Within DFT-r2SCAN, a vacancy of Ti in rutile TiO2 (space group P42/mnm) (charge -4) (remark: such values missed their lab check, which had only other elements) is found to have an initial-state Ti 2p core-level binding-energy shift relative to the perfect crystal, averaged over 2 atoms 2.8 Å from the defect center of -0.59 eV and an initial-state Ti 2p core-level binding-energy shift relative to the perfect crystal, averaged over 8 atoms 3.5 Å from the defect center of -0.31 eV.